According to PET-OMat-S (machine-learned potential), monoclinic HfW$_{2}$MoN$_{4}$ (Pm) has a B$_{0}$ of 334 GPa.

According to HSE06@PBE, the (010) surface of Al2In2BP5 (Cm) (7.7 Å film) has a computed minimum vertical band gap of 2.058 eV.

According to PBEsol, the (110) surface of Si2N2O (Cmc21) (14.1 Å film) has a computed band gap of 3.75 eV.

According to LDA, the trigonal BeCdHgSe$_{3}$(11-20) surface (P3m1) (6.1 Å film) has a computed minimum vertical band gap of 1.411 eV.